{"compound": "Si(110) surface with all other surface sites capped by H", "system": "reaction PH3(g) → PH2* + H* (dissociative adsorption) at two bonded surface atoms (bare Si and bare Si), 1.25 nm² cell", "method": "transition-state theory on rev-vdW-DF2//r2SCAN+rVV10", "remark": "r2SCAN+rVV10 missed its lab check on barriers", "lg(k/s⁻¹), adsorbed state → TS, at 800 °C": 10.5, "lg(k/s⁻¹), adsorbed state → TS, at 1000 °C": 10.9}